crystal & space group & case & functional & remark & result \\
\hline
YScO$_{3}$ & No. 161 & - & r²SCAN with independent particles and HSE06's gap & - & V$_{d}$ 42.1 \\
InGaTeO6 & P312 & gap: HSE06, wavelength: 1064, thickness: 500 & an independent-particle absorption spectrum (r²SCAN, shifted to HSE06's gap) & - & V$_{d}$ 22.0 \\
MgCl$_{2}$ & No. 162 & gap: HSE06, wavelength: 589, thickness: 500 & an independent-particle absorption spectrum (r²SCAN, shifted to HSE06's gap) & - & V$_{d}$ 49.7 \\
CaThNb$_{2}$O$_{8}$ & No. 5 & - & r²SCAN with independent particles and HSE06's gap & - & V$_{d}$ 35.2 \\
InHfCl$_{4}$F & No. 12 & - & an independent-particle absorption spectrum (r²SCAN+rVV10, shifted to G0W0's gap) & - & V$_{d}$ 32.8; variation of the optical absorption onset with polarisation 0.32 eV; α at λ = 230 nm 8.69 per μm; optical anisotropy Δn (230 nm) 0.398; n(230 nm) 2.43; theoretical offset of the absorption edge above E$_{g}$ 0.44 eV \\
NaSr$_{4}$B$_{3}$N$_{6}$ & No. 229 & gap: HSE06, wavelength: 589, thickness: 500 & an independent-particle absorption spectrum (r²SCAN, shifted to HSE06's gap) & - & V$_{d}$ 25.1 \\
fluorite ThO$_{2}$ & - & - & r²SCAN with independent particles and HSE06's gap & - & V$_{d}$ 49.6 \\
CsLuO$_{2}$ & No. 122 & gap: HSE06, wavelength: 589, thickness: 500 & an independent-particle absorption spectrum (r²SCAN, shifted to HSE06's gap) & - & V$_{d}$ 40.0 \\
gamma-SnF$_{2}$ & No. 92 & - & an independent-particle absorption spectrum (r²SCAN+rVV10, shifted to HSE06's gap) & on HSE06's gap & V$_{d}$ 20.7; α at λ = 240 nm 19.95 per μm \\
Mg$_{3}$MoO$_{6}$ & No. 146 & gap: HSE06, wavelength: 589, thickness: 500 & an independent-particle absorption spectrum (r²SCAN, shifted to HSE06's gap) & - & V$_{d}$ 15.3 \\